Computed values

cubic ordered Mg₀.₇₅Cd₀.₂₅Te (No. 215), Mo atom occupying a Mg lattice site, ordered alloy | DD-RSH-CAM | full width at half maximum of the emission band at 300 K for electron capture at charge +1 0.34 eV
tetragonal ordered Mg₀.₅Zn₀.₅Se (No. 115), Re atom occupying a Zn lattice site, ordered alloy | hybrid DFT (HSE06) | full width at half maximum of the emission band at 300 K for electron capture at charge +2 0.30 eV